Relaxed structures from a DFT study of BH3 adsorbed on Mo(321) precovered with 3.0 (CH3)3CN per nm²

They can include metastable forms and reference structures, such as a clean host or a free molecule. Learned potentials proposed many of the starting structures, and made any amorphous part.

A slab (BC20H48Mo99N5), relaxed in rev-vdW-DF2 with the first 45 atoms held:
173
Lattice="13.6343 0 0 -5.9991 12.2436 0 0 0 25" pbc="T T F"
Mo 0 0 6
Mo 2.363 1.36 6
Mo 4.727 2.721 6
Mo 7.09 4.081 6
Mo 9.453 5.442 6
Mo -1.818 6.802 6
Mo 0.545 8.162 6
Mo 2.909 9.523 6
Mo 5.272 10.883 6
Mo 9.271 0.291 6.841
Mo 11.635 1.652 6.841
Mo 0.364 3.012 6.841
Mo 2.727 4.373 6.841
Mo 5.09 5.733 6.841
Mo 7.453 7.093 6.841
Mo -3.818 8.454 6.841
Mo -1.454 9.814 6.841
Mo 0.909 11.175 6.841
Mo 4.908 0.583 7.683
Mo 7.272 1.943 7.683
Mo 9.635 3.304 7.683
Mo -1.636 4.664 7.683
Mo 0.727 6.025 7.683
Mo 3.09 7.385 7.683
Mo 5.454 8.745 7.683
Mo 7.817 10.106 7.683
Mo -3.454 11.466 7.683
Mo 0.545 0.875 8.525
Mo 2.909 2.235 8.525
Mo 5.272 3.595 8.525
Mo 7.635 4.956 8.525
Mo 9.998 6.316 8.525
Mo -1.272 7.677 8.525
Mo 1.091 9.037 8.525
Mo 3.454 10.397 8.525
Mo 5.817 11.758 8.525
Mo 9.817 1.166 9.366
Mo 12.18 2.526 9.366
Mo 0.909 3.887 9.366
Mo 3.272 5.247 9.366
Mo 5.636 6.608 9.366
Mo 7.999 7.968 9.366
Mo -3.272 9.328 9.366
Mo -0.909 10.689 9.366
Mo 1.454 12.049 9.366
Mo 3.085 0.102 10.209
Mo 5.456 1.474 10.213
Mo 7.816 2.83 10.201
Mo 10.19 4.194 10.226
Mo -1.084 5.551 10.194
Mo 1.285 6.917 10.223
Mo 3.652 8.277 10.219
Mo 6.001 9.623 10.238
Mo -5.274 10.999 10.216
Mo 3.482 3.133 11.031
Mo 8.22 5.854 11.036
Mo 12.387 0.411 11.069
Mo 1.109 1.763 11.078
Mo 5.83 4.499 11.063
Mo -3.068 7.203 11.077
Mo -0.696 8.594 11.055
Mo 1.66 9.946 11.07
Mo 4.037 11.296 11.094
Mo 8.02 0.712 11.901
Mo 10.377 2.051 11.887
Mo -0.899 3.411 11.909
Mo 1.479 4.772 11.886
Mo 3.841 6.15 11.916
Mo 6.223 7.493 11.907
Mo 8.578 8.858 11.914
Mo -2.712 10.216 11.857
Mo -0.389 11.618 11.897
Mo 3.664 0.99 12.748
Mo 8.366 3.732 12.744
Mo -0.533 6.431 12.731
Mo 5.996 2.385 12.754
Mo 10.735 5.053 12.773
Mo 1.87 7.777 12.774
Mo 6.653 10.504 12.784
Mo -4.679 11.902 12.784
Mo 4.212 9.194 12.885
Mo 1.694 2.625 13.452
Mo 3.967 3.974 13.55
Mo 6.431 5.339 13.467
Mo -2.529 8.095 13.487
Mo -0.143 9.429 13.502
Mo 2.074 10.83 13.525
Mo 4.555 12.089 13.534
Mo 12.852 1.227 13.603
Mo 8.734 6.683 13.573
Mo 8.473 1.558 14.223
Mo -0.333 4.104 14.229
Mo 4.451 6.884 14.247
Mo -4.424 9.659 14.244
Mo 6.141 0.214 14.33
Mo 10.735 2.824 14.25
Mo 1.889 5.624 14.306
Mo 6.703 8.261 14.299
Mo -2.205 11.07 14.353
H -0.943 6.886 14.516
N 3.784 10.433 14.592
B 0.377 7.413 14.651
H 0.118 8.528 15.243
N -1.145 2.551 15.326
N 3.714 5.196 15.29
N 8.516 7.952 15.319
H 0.907 6.759 15.637
N -1.042 11.822 15.798
H 5.632 3.284 15.961
H 3.522 8.079 16.021
H 6.229 4.959 16.062
H -2.944 6.442 16.092
C 3.868 10.231 16.064
H 5.969 10.877 16.099
H 2.043 9.049 16.165
H 5.71 9.092 16.165
H -2.607 8.189 16.32
H 9.627 0.135 16.419
H 1.225 1.937 16.429
H 3.249 2.779 16.392
H 0.204 0.491 16.52
C 3.092 8.988 16.486
C 5.325 10.086 16.509
H 2.131 11.431 16.532
C 5.581 4.209 16.555
C 4.144 4.735 16.641
H 8.404 5.513 16.554
C -3.169 7.323 16.717
C 8.957 7.613 16.702
C -0.881 2.361 16.778
C 3.206 11.424 16.772
H 0.12 4.308 16.921
C 0.367 1.492 16.953
H 11.46 0.651 17.055
C 3.226 3.61 17.117
H 2.191 3.969 17.2
C 8.213 6.377 17.212
H 7.13 6.565 17.233
H -4.522 9.723 17.228
H -3.206 11.238 17.246
H 10.629 2.217 17.271
H -1.617 4.338 17.329
H -1.243 9.614 17.347
C -1.103 11.788 17.265
H 3.084 0.742 17.383
C -0.692 3.746 17.419
H 4.77 6.7 17.36
H 0.422 10.232 17.425
H 5.418 1.639 17.523
C 11.569 1.667 17.451
H 6.821 0.545 17.56
H 6.003 4.014 17.556
C 4.072 5.895 17.641
H 3.139 8.849 17.578
C 8.647 8.805 17.62
H 5.406 10.072 17.609
H 3.054 6.312 17.675
H -2.812 7.127 17.742
H 7.563 8.974 17.685
C -2.558 12 17.706
C -0.61 10.415 17.755
C 5.77 0.657 17.864
H 3.326 11.361 17.866
H 0.624 1.378 18.019
H 3.545 3.231 18.101
H 8.541 6.121 18.233
H 11.727 1.601 18.539
H -0.435 3.658 18.486
H 4.341 5.545 18.65
H 9.033 8.631 18.637
H -2.656 11.927 18.802
H -0.642 10.366 18.855
H 5.725 0.632 18.965

A slab (BC20H48Mo99N5), relaxed in rev-vdW-DF2 with the first 45 atoms held:
173
Lattice="13.6343 0 0 -5.9991 12.2436 0 0 0 25" pbc="T T F"
Mo 0 0 6
Mo 2.363 1.36 6
Mo 4.727 2.721 6
Mo 7.09 4.081 6
Mo 9.453 5.442 6
Mo -1.818 6.802 6
Mo 0.545 8.162 6
Mo 2.909 9.523 6
Mo 5.272 10.883 6
Mo 9.271 0.291 6.841
Mo 11.635 1.652 6.841
Mo 0.364 3.012 6.841
Mo 2.727 4.373 6.841
Mo 5.09 5.733 6.841
Mo 7.453 7.093 6.841
Mo -3.818 8.454 6.841
Mo -1.454 9.814 6.841
Mo 0.909 11.175 6.841
Mo 4.908 0.583 7.683
Mo 7.272 1.943 7.683
Mo 9.635 3.304 7.683
Mo -1.636 4.664 7.683
Mo 0.727 6.025 7.683
Mo 3.09 7.385 7.683
Mo 5.454 8.745 7.683
Mo 7.817 10.106 7.683
Mo -3.454 11.466 7.683
Mo 0.545 0.875 8.525
Mo 2.909 2.235 8.525
Mo 5.272 3.595 8.525
Mo 7.635 4.956 8.525
Mo 9.998 6.316 8.525
Mo -1.272 7.677 8.525
Mo 1.091 9.037 8.525
Mo 3.454 10.397 8.525
Mo 5.817 11.758 8.525
Mo 9.817 1.166 9.366
Mo 12.18 2.526 9.366
Mo 0.909 3.887 9.366
Mo 3.272 5.247 9.366
Mo 5.636 6.608 9.366
Mo 7.999 7.968 9.366
Mo -3.272 9.328 9.366
Mo -0.909 10.689 9.366
Mo 1.454 12.049 9.366
Mo 3.092 0.106 10.21
Mo 5.455 1.473 10.218
Mo 7.803 2.837 10.202
Mo 10.182 4.193 10.221
Mo -1.085 5.549 10.199
Mo 1.277 6.916 10.227
Mo 3.646 8.272 10.217
Mo 5.998 9.626 10.235
Mo -5.273 10.998 10.212
Mo 3.483 3.133 11.042
Mo 8.217 5.851 11.037
Mo 12.378 0.415 11.076
Mo 1.119 1.777 11.066
Mo 5.833 4.495 11.07
Mo -3.07 7.208 11.075
Mo -0.692 8.598 11.053
Mo 1.663 9.95 11.077
Mo 4.028 11.288 11.093
Mo 10.347 2.065 11.83
Mo 8.023 0.715 11.909
Mo -0.919 3.417 11.904
Mo 1.466 4.762 11.898
Mo 3.828 6.141 11.916
Mo 6.21 7.487 11.895
Mo 8.569 8.846 11.914
Mo -2.713 10.224 11.853
Mo -0.378 11.623 11.911
Mo 10.734 5.051 12.746
Mo -0.547 6.419 12.744
Mo 3.659 0.992 12.758
Mo 5.999 2.381 12.775
Mo 8.395 3.711 12.758
Mo 1.867 7.78 12.776
Mo 6.649 10.48 12.777
Mo -4.669 11.879 12.763
Mo 4.205 9.185 12.865
Mo 12.86 1.24 13.456
Mo 1.63 2.611 13.464
Mo 6.425 5.341 13.457
Mo -2.536 8.105 13.476
Mo -0.135 9.431 13.5
Mo 4.547 12.135 13.519
Mo 3.953 3.952 13.555
Mo 8.72 6.695 13.572
Mo 2.099 10.836 13.552
Mo 8.534 1.574 14.225
Mo 4.428 6.833 14.242
Mo -4.419 9.664 14.246
Mo 6.16 0.201 14.345
Mo 10.858 2.849 14.32
Mo -0.377 4.149 14.331
Mo 1.859 5.623 14.313
Mo 6.677 8.278 14.297
Mo -2.204 11.069 14.349
H -0.961 6.928 14.517
N 3.865 10.446 14.573
B 0.378 7.423 14.656
H 0.146 8.54 15.246
N 3.656 5.179 15.295
N 8.479 7.971 15.311
H 0.886 6.753 15.642
N -1.581 3.524 15.777
N -1.03 11.787 15.799
H 6.206 10.181 15.898
H 2.882 8.391 16.021
H 5.366 8.524 16.009
C 4.029 10.242 16.039
H 5.353 3.171 16.147
H 10.458 6.224 16.158
H -2.622 7.925 16.239
H 6.095 4.774 16.338
H 2.871 2.875 16.448
C 5.383 9.6 16.36
H 1.924 9.843 16.369
H 4.817 12.236 16.436
H 3.04 12.116 16.542
C 2.895 9.356 16.556
C 5.33 4.095 16.749
C 3.946 4.748 16.689
H 8.094 5.641 16.676
C -3.282 7.173 16.71
C 8.898 7.657 16.702
C 3.986 11.593 16.768
H 12.543 1.196 17.015
C 2.887 3.737 17.135
H 1.889 4.197 17.113
H -4.226 9.735 17.122
H 0.338 2.24 17.159
C -1.558 3.318 17.23
H 10.19 2.216 17.252
C 8.008 6.555 17.284
H 4.654 6.713 17.32
H 6.952 6.867 17.286
H -1.796 9.675 17.314
C -1.079 11.732 17.265
H -3.261 11.763 17.285
H 3.493 1.12 17.439
H 5.557 9.545 17.445
H -0.025 9.82 17.371
H 6.047 1.341 17.508
C -0.687 2.082 17.526
H 10.015 3.969 17.527
H 0.056 4.752 17.54
C 3.895 5.97 17.614
H 2.905 6.449 17.566
C 8.788 8.93 17.556
H 2.999 9.168 17.637
H 7.751 9.287 17.604
H 1.045 12.105 17.566
C 3.578 0.069 17.739
C 10.644 3.092 17.743
H -1.568 5.437 17.739
H -2.934 7.026 17.745
C -0.965 10.268 17.723
H 5.606 3.85 17.788
C 6.079 0.3 17.862
C -0.953 4.548 17.924
H 4.059 11.454 17.859
H 3.087 3.38 18.158
H 8.303 6.319 18.319
H -0.65 1.883 18.61
H 9.141 8.748 18.583
H 4.091 5.676 18.657
H 3.49 0.005 18.835
H 10.639 2.916 18.831
H -0.995 10.204 18.822
H 6.026 0.304 18.963
H -0.886 4.385 19.011

A slab (BC20H48Mo99N5), relaxed in rev-vdW-DF2 with the first 45 atoms held:
173
Lattice="13.6343 0 0 -5.9991 12.2436 0 0 0 25" pbc="T T F"
Mo 0 0 6
Mo 2.363 1.36 6
Mo 4.727 2.721 6
Mo 7.09 4.081 6
Mo 9.453 5.442 6
Mo -1.818 6.802 6
Mo 0.545 8.162 6
Mo 2.909 9.523 6
Mo 5.272 10.883 6
Mo 9.271 0.291 6.841
Mo 11.635 1.652 6.841
Mo 0.364 3.012 6.841
Mo 2.727 4.373 6.841
Mo 5.09 5.733 6.841
Mo 7.453 7.093 6.841
Mo -3.818 8.454 6.841
Mo -1.454 9.814 6.841
Mo 0.909 11.175 6.841
Mo 4.908 0.583 7.683
Mo 7.272 1.943 7.683
Mo 9.635 3.304 7.683
Mo -1.636 4.664 7.683
Mo 0.727 6.025 7.683
Mo 3.09 7.385 7.683
Mo 5.454 8.745 7.683
Mo 7.817 10.106 7.683
Mo -3.454 11.466 7.683
Mo 0.545 0.875 8.525
Mo 2.909 2.235 8.525
Mo 5.272 3.595 8.525
Mo 7.635 4.956 8.525
Mo 9.998 6.316 8.525
Mo -1.272 7.677 8.525
Mo 1.091 9.037 8.525
Mo 3.454 10.397 8.525
Mo 5.817 11.758 8.525
Mo 9.817 1.166 9.366
Mo 12.18 2.526 9.366
Mo 0.909 3.887 9.366
Mo 3.272 5.247 9.366
Mo 5.636 6.608 9.366
Mo 7.999 7.968 9.366
Mo -3.272 9.328 9.366
Mo -0.909 10.689 9.366
Mo 1.454 12.049 9.366
Mo 3.106 0.115 10.21
Mo 5.454 1.463 10.238
Mo 7.814 2.838 10.218
Mo 10.176 4.191 10.217
Mo -1.095 5.553 10.199
Mo 1.263 6.907 10.207
Mo 3.642 8.268 10.219
Mo 6.009 9.637 10.215
Mo -5.25 11.003 10.221
Mo -3.059 7.224 11.05
Mo 1.672 9.938 11.032
Mo 12.396 0.424 11.061
Mo 1.123 1.78 11.067
Mo 3.489 3.132 11.103
Mo 5.838 4.49 11.073
Mo 8.197 5.842 11.078
Mo -0.715 8.583 11.055
Mo 4.018 11.282 11.063
Mo 10.357 2.044 11.848
Mo 8.024 0.688 11.915
Mo -0.933 3.438 11.901
Mo 1.474 4.789 11.895
Mo 3.837 6.128 11.895
Mo 6.189 7.488 11.904
Mo 8.57 8.848 11.892
Mo -2.69 10.24 11.929
Mo -0.329 11.602 11.889
Mo 10.737 5.059 12.749
Mo -0.555 6.442 12.749
Mo 1.85 7.817 12.736
Mo 6.563 10.538 12.741
Mo 6.105 2.346 12.791
Mo 8.399 3.735 12.79
Mo 4.212 9.149 12.789
Mo -4.693 11.852 12.764
Mo 3.662 1.013 12.881
Mo 12.896 1.276 13.452
Mo 1.524 2.668 13.532
Mo 8.778 6.686 13.454
Mo -0.089 9.425 13.477
Mo 4.613 12.163 13.465
Mo 4.007 3.909 13.553
Mo 6.317 5.308 13.599
Mo -2.608 8.071 13.64
Mo 2.214 10.787 13.553
Mo 8.652 1.505 14.244
Mo 6.739 8.264 14.201
Mo 6.161 0.105 14.297
Mo -0.408 4.196 14.341
Mo 1.952 5.698 14.271
Mo 4.229 6.889 14.268
Mo -4.67 9.65 14.251
Mo -2.098 10.94 14.259
Mo 10.87 2.886 14.355
N 3.244 2.24 14.59
H -0.893 6.868 14.569
B 0.397 7.445 14.65
H 0.144 8.555 15.238
N 5.987 6.643 15.316
N 1.992 12.024 15.305
N -2.928 9.394 15.376
H 0.993 6.809 15.608
N -1.576 3.541 15.82
H 5.483 2.404 16.048
H 4.521 11.257 15.998
H -3.228 12.113 15.967
H 5.027 0.64 16.122
H 1.398 0.969 16.088
C 3.328 1.984 16.054
H 2.744 9.485 16.09
C 2.429 0.811 16.442
H 8.417 6.745 16.399
C 4.77 1.678 16.469
H 3.337 4.123 16.471
H 7.9 5.046 16.48
H -3.128 6.97 16.452
H 1.746 3.355 16.585
C 2.462 11.578 16.649
H 10.197 0.651 16.651
C 2.815 3.217 16.809
C 6.289 6.477 16.762
H -1.447 7.457 16.766
C -2.846 9.106 16.836
H 1.138 9.847 16.766
C 3.969 11.825 16.775
H 5.513 4.457 16.865
C 7.748 6.043 16.925
C 2.206 10.079 16.851
H 6.581 8.644 16.988
H 8.639 8.814 16.995
H -0.796 9.806 17.019
C -2.492 7.634 17.057
H 12.101 1.286 17.244
C -1.59 3.473 17.286
H 4.332 5.718 17.321
H -4.471 10.491 17.309
H 9.957 2.826 17.354
C 5.388 5.415 17.389
H 4.944 8.075 17.382
H 2.43 0.661 17.534
H 0.052 2.055 17.459
H 0.309 4.521 17.543
H 10.184 4.588 17.458
C 6.014 7.823 17.459
C -4.211 9.431 17.458
C -1.765 9.961 17.512
H -2.008 11.032 17.474
H 7.845 1.221 17.558
H 4.882 1.65 17.565
H -1.12 5.578 17.581
C 7.719 0.139 17.726
C -1.009 2.119 17.731
H 0.645 12.149 17.709
C 10.595 3.619 17.777
H 2.556 9.762 17.848
H 4.347 11.496 17.757
H 2.944 3.107 17.898
C -0.734 4.599 17.884
H 8.042 6.009 17.987
H -2.606 7.362 18.119
H 5.64 5.271 18.452
H 6.289 7.782 18.525
H -4.214 9.225 18.541
H -1.663 9.675 18.572
H 2.108 12.137 18.727
H 12.539 2.005 18.824
H 10.542 3.557 18.877
H -0.74 4.546 18.984

A slab (BC20H48Mo99N5), relaxed in rev-vdW-DF2 with the first 45 atoms held:
173
Lattice="13.6343 0 0 -5.9991 12.2436 0 0 0 25" pbc="T T F"
Mo 0 0 6
Mo 2.363 1.36 6
Mo 4.727 2.721 6
Mo 7.09 4.081 6
Mo 9.453 5.442 6
Mo -1.818 6.802 6
Mo 0.545 8.162 6
Mo 2.909 9.523 6
Mo 5.272 10.883 6
Mo 9.271 0.291 6.841
Mo 11.635 1.652 6.841
Mo 0.364 3.012 6.841
Mo 2.727 4.373 6.841
Mo 5.09 5.733 6.841
Mo 7.453 7.093 6.841
Mo -3.818 8.454 6.841
Mo -1.454 9.814 6.841
Mo 0.909 11.175 6.841
Mo 4.908 0.583 7.683
Mo 7.272 1.943 7.683
Mo 9.635 3.304 7.683
Mo -1.636 4.664 7.683
Mo 0.727 6.025 7.683
Mo 3.09 7.385 7.683
Mo 5.454 8.745 7.683
Mo 7.817 10.106 7.683
Mo -3.454 11.466 7.683
Mo 0.545 0.875 8.525
Mo 2.909 2.235 8.525
Mo 5.272 3.595 8.525
Mo 7.635 4.956 8.525
Mo 9.998 6.316 8.525
Mo -1.272 7.677 8.525
Mo 1.091 9.037 8.525
Mo 3.454 10.397 8.525
Mo 5.817 11.758 8.525
Mo 9.817 1.166 9.366
Mo 12.18 2.526 9.366
Mo 0.909 3.887 9.366
Mo 3.272 5.247 9.366
Mo 5.636 6.608 9.366
Mo 7.999 7.968 9.366
Mo -3.272 9.328 9.366
Mo -0.909 10.689 9.366
Mo 1.454 12.049 9.366
Mo 3.091 0.107 10.211
Mo 5.454 1.475 10.218
Mo 7.802 2.837 10.203
Mo 10.182 4.192 10.22
Mo -1.086 5.549 10.197
Mo 1.277 6.917 10.226
Mo 3.647 8.272 10.217
Mo 5.999 9.624 10.238
Mo -5.273 10.998 10.213
Mo 3.483 3.137 11.047
Mo 8.219 5.851 11.038
Mo 12.379 0.411 11.078
Mo 1.119 1.777 11.065
Mo 5.831 4.496 11.073
Mo -3.068 7.208 11.074
Mo -0.694 8.599 11.051
Mo 1.663 9.95 11.076
Mo 4.029 11.285 11.093
Mo 10.346 2.06 11.829
Mo 8.022 0.715 11.908
Mo -0.919 3.414 11.902
Mo 1.463 4.762 11.897
Mo 3.827 6.144 11.921
Mo 6.211 7.488 11.897
Mo 8.572 8.843 11.917
Mo -2.714 10.226 11.853
Mo -0.381 11.627 11.908
Mo 10.74 5.044 12.745
Mo -0.549 6.421 12.738
Mo 3.655 0.997 12.756
Mo 5.995 2.384 12.783
Mo 8.394 3.707 12.753
Mo 1.864 7.782 12.771
Mo 6.653 10.475 12.783
Mo -4.669 11.876 12.765
Mo 4.208 9.181 12.868
Mo 6.42 5.341 13.45
Mo 12.863 1.233 13.456
Mo 1.629 2.616 13.463
Mo -2.535 8.101 13.478
Mo -0.141 9.437 13.496
Mo 2.095 10.836 13.546
Mo 4.547 12.129 13.518
Mo 3.95 3.964 13.567
Mo 8.73 6.682 13.561
Mo 8.533 1.573 14.227
Mo 6.155 0.209 14.339
Mo 10.854 2.829 14.318
Mo -0.381 4.139 14.325
Mo 1.849 5.627 14.308
Mo 4.43 6.845 14.253
Mo 6.691 8.259 14.308
Mo -4.42 9.653 14.252
Mo -2.208 11.073 14.352
H -0.973 6.932 14.511
B 0.37 7.433 14.649
N 3.855 10.444 14.569
H 0.13 8.55 15.243
N 3.631 5.22 15.317
N 8.508 7.961 15.322
H 0.87 6.761 15.634
N -1.556 3.441 15.771
N -1.06 11.837 15.794
H 6.186 10.254 15.912
H 2.976 8.308 15.984
H 5.41 8.573 16.043
C 4.002 10.228 16.034
H 9.607 5.502 16.071
H 5.814 3.895 16.239
H -2.558 7.465 16.159
H 3.499 2.693 16.279
H 1.916 9.69 16.288
C 5.379 9.653 16.375
H 10.661 0.016 16.464
H 7.883 5.599 16.502
C 2.91 9.275 16.515
H 2.891 12.03 16.553
C 3.879 4.791 16.721
C 8.955 7.498 16.666
H 2.07 3.602 16.818
H 5.885 5.593 16.782
C 8.883 5.971 16.761
C 3.867 11.564 16.78
C 5.385 4.625 16.946
C -3.226 7.92 16.914
H -3.116 9.014 16.855
H 12.69 1.105 16.978
H 0.461 2.189 17.013
C 3.15 3.471 16.98
H 2.934 0.697 17.221
C -1.462 3.21 17.217
H 5.33 1.783 17.323
H 10.352 2.013 17.308
H -3.201 11.173 17.342
C -1.143 11.899 17.257
H -1.068 9.719 17.428
H 6.741 0.715 17.504
C -0.529 2.007 17.455
H 0.109 4.701 17.481
H 2.287 6.073 17.5
H 5.547 9.622 17.462
H 3.915 6.801 17.566
H 7.027 7.767 17.643
H 2.986 9.095 17.599
H 0.507 10.525 17.619
H 10.1 3.739 17.651
H -1.542 5.334 17.696
C 3.352 5.863 17.685
C 8.062 8.127 17.743
H 8.065 9.225 17.658
C -2.617 12.047 17.676
C 5.68 0.846 17.771
C 10.786 2.896 17.8
H 9.123 5.646 17.786
C -0.565 10.601 17.849
C -0.888 4.469 17.887
H -2.885 7.587 17.909
H 3.94 11.415 17.87
H 3.316 3.123 18.012
H 5.601 4.292 17.974
H -0.409 1.815 18.533
H 3.465 5.526 18.727
H 8.422 7.853 18.747
H -2.708 12.122 18.772
H 5.607 0.929 18.868
H 10.857 2.688 18.88
H -0.687 10.592 18.944
H -0.798 4.328 18.975

A slab (C20H45Mo99N5), relaxed in rev-vdW-DF2 with the first 45 atoms held:
169
Lattice="13.6343 0 0 -5.9991 12.2436 0 0 0 25" pbc="T T F"
Mo 0 0 6
Mo 2.363 1.36 6
Mo 4.727 2.721 6
Mo 7.09 4.081 6
Mo 9.453 5.442 6
Mo -1.818 6.802 6
Mo 0.545 8.162 6
Mo 2.909 9.523 6
Mo 5.272 10.883 6
Mo 9.271 0.291 6.841
Mo 11.635 1.652 6.841
Mo 0.364 3.012 6.841
Mo 2.727 4.373 6.841
Mo 5.09 5.733 6.841
Mo 7.453 7.093 6.841
Mo -3.818 8.454 6.841
Mo -1.454 9.814 6.841
Mo 0.909 11.175 6.841
Mo 4.908 0.583 7.683
Mo 7.272 1.943 7.683
Mo 9.635 3.304 7.683
Mo -1.636 4.664 7.683
Mo 0.727 6.025 7.683
Mo 3.09 7.385 7.683
Mo 5.454 8.745 7.683
Mo 7.817 10.106 7.683
Mo -3.454 11.466 7.683
Mo 0.545 0.875 8.525
Mo 2.909 2.235 8.525
Mo 5.272 3.595 8.525
Mo 7.635 4.956 8.525
Mo 9.998 6.316 8.525
Mo -1.272 7.677 8.525
Mo 1.091 9.037 8.525
Mo 3.454 10.397 8.525
Mo 5.817 11.758 8.525
Mo 9.817 1.166 9.366
Mo 12.18 2.526 9.366
Mo 0.909 3.887 9.366
Mo 3.272 5.247 9.366
Mo 5.636 6.608 9.366
Mo 7.999 7.968 9.366
Mo -3.272 9.328 9.366
Mo -0.909 10.689 9.366
Mo 1.454 12.049 9.366
Mo 3.092 0.109 10.213
Mo 5.456 1.474 10.218
Mo 7.801 2.837 10.203
Mo 10.18 4.19 10.216
Mo -1.083 5.556 10.219
Mo 1.286 6.924 10.231
Mo 3.648 8.274 10.216
Mo 5.997 9.629 10.236
Mo -5.276 11.001 10.214
Mo 3.485 3.138 11.042
Mo 8.219 5.849 11.037
Mo 12.376 0.416 11.086
Mo 1.119 1.773 11.066
Mo 5.837 4.493 11.069
Mo -3.074 7.205 11.067
Mo -0.688 8.591 11.067
Mo 1.67 9.943 11.075
Mo 4.024 11.291 11.096
Mo 10.344 2.073 11.831
Mo -2.732 10.215 11.848
Mo 8.024 0.716 11.906
Mo -0.921 3.414 11.909
Mo 1.456 4.757 11.903
Mo 3.822 6.153 11.912
Mo 6.208 7.488 11.89
Mo 8.56 8.846 11.915
Mo -0.374 11.599 11.913
Mo 3.662 0.983 12.749
Mo 6 2.374 12.774
Mo 8.403 3.72 12.758
Mo 10.754 5.069 12.754
Mo -0.537 6.444 12.765
Mo 1.847 7.765 12.787
Mo 6.642 10.482 12.785
Mo -4.678 11.878 12.769
Mo 4.205 9.181 12.858
Mo 1.627 2.598 13.445
Mo 12.856 1.239 13.467
Mo 3.969 3.954 13.538
Mo 6.419 5.343 13.451
Mo -2.493 8.093 13.458
Mo -0.177 9.434 13.461
Mo 2.091 10.815 13.548
Mo 4.532 12.13 13.529
Mo 8.735 6.708 13.565
Mo 8.54 1.569 14.22
Mo 4.424 6.824 14.243
Mo -4.425 9.672 14.241
Mo 6.166 0.186 14.334
Mo 10.866 2.848 14.317
Mo -0.387 4.228 14.328
Mo 1.862 5.535 14.274
Mo 6.674 8.271 14.294
Mo -2.206 11.057 14.345
N 3.862 10.432 14.571
N 3.649 5.206 15.307
N 8.483 7.97 15.299
N -1.56 3.521 15.769
N -1.018 11.752 15.79
H 6.192 10.15 15.907
H 2.865 8.358 16.006
H 5.354 8.491 16.003
C 4.016 10.212 16.036
H 5.316 3.156 16.134
H 10.469 6.213 16.138
H -2.609 7.911 16.175
H 1.903 9.808 16.331
H 2.835 2.875 16.424
H 6.077 4.743 16.376
C 5.367 9.565 16.36
C 2.874 9.327 16.538
H 3.034 12.089 16.545
H 4.813 12.198 16.452
C 3.921 4.739 16.694
H 8.112 5.635 16.657
C -3.265 7.17 16.675
C 8.915 7.653 16.685
C 5.296 4.065 16.757
C 3.975 11.559 16.774
H 12.573 1.175 16.962
C 2.842 3.737 17.111
H 1.849 4.208 17.065
H -4.221 9.734 17.107
H 0.355 2.23 17.151
H 10.206 2.162 17.197
C -1.554 3.287 17.218
C 8.031 6.546 17.27
H 6.975 6.857 17.283
H -1.844 9.668 17.325
H -0.068 9.747 17.317
C -1.053 11.695 17.257
H -3.234 11.801 17.291
H 4.648 6.685 17.361
H 5.536 9.502 17.447
H 3.577 1.129 17.452
H 6.128 1.271 17.486
C -0.673 2.053 17.499
H 10.009 3.909 17.501
C 8.804 8.923 17.544
H 1.082 12.007 17.547
H 0.025 4.751 17.562
C 3.881 5.946 17.641
H 2.897 6.437 17.601
H 2.96 9.145 17.622
H 7.764 9.272 17.601
C 3.626 0.073 17.743
C 10.645 3.034 17.709
H -2.894 7.043 17.705
C -0.978 10.226 17.706
C 6.131 0.231 17.845
H 5.55 3.789 17.795
H -1.614 5.386 17.794
C -0.975 4.509 17.946
H 4.039 11.413 17.865
H 3.01 3.378 18.139
H 8.336 6.305 18.301
H -0.651 1.829 18.578
H 9.166 8.739 18.568
H 4.072 5.631 18.679
H 3.542 0.004 18.84
H 10.628 2.838 18.794
H -0.972 10.157 18.806
H 6.082 0.241 18.946
H -0.896 4.313 19.027
